DFT results

| crystal | system | functional | remark | C_Q (e²qQ/h) of ¹¹⁵In [MHz] |
|---|---|---|---|---|
| InGaZnO4 in the amorphous phase | In atom (bonded to 5 O at 2.05 to 2.18 Å), melt-quench model no. 1, without defects | r2SCAN with semicore states | such values missed their lab check, which had only other elements; a learned potential made the glass | 260 |